Ge1 O8 Si3 (C2/m, #12)
functional: GW (G0W0@PBEsol)
computed energy band gap: 6.61 eV

cubic perovskite yttrium monoaluminate (Pm-3m, #221), at 5 GPa
functional: LDA
computed energy band gap: 2.84 eV